Computed values

formula & symmetry & functional & average frequency-normalised phonon broadening at room temperature from r2SCAN+U Boltzmann transport calculations [%] \\
\hline
quadruple perovskite Cu3Fe4NdO12 & - & Boltzmann equation in r2SCAN+U & 1.50 \\
pyrochlore Lu2O7V2 & Fd-3m & Boltzmann equation in r2SCAN+U & 12.9 \\